First-principles data

With r²SCAN+rVV10, we obtain for orthorhombic C11H10Cl2N4OZn in Fdd2 a B_0 of 16 GPa.
Calculations on monoclinic HfTi3Bi in C2/m with r2SCAN yield a B_0 of 98 GPa.
Calculations on tetragonal Mg4Sb2N in I4/mmm with r2SCAN yield a B_0 of 67 GPa.
Calculations on NiCu12Zn3 in P4/mmm with r2SCAN yield a B_0 of 156 GPa.